DFT results

* bare Au(111) surface, surface Au atom (bonded to 9 Au, and to Mo of the adsorbate; 0.1 Å above the adsorbate-free surface's top heavy atom) beside the adsorbed product of the step MoO2Cl2 → MoO2Cl* + Cl*, 0.86 nm⁻² coverage: r²SCAN ΔSCF on r²SCAN+rVV10 geometries (remark: its lab check passed, but had no case like this; the real surface's full reconstruction is left out; the product may have lower forms) core-level Au 4f7/2 binding energy (from the Fermi level, calibrated to one measured line) 83.97 eV, core-level Au 4f7/2 binding-energy shift (relative to the substrate's own line) 0.03 eV, initial-state part of the Au 4f7/2 shift (relative to the substrate's own line) 0.17 eV, final-state (screening) part of the Au 4f7/2 shift (relative to the substrate's own line) -0.14 eV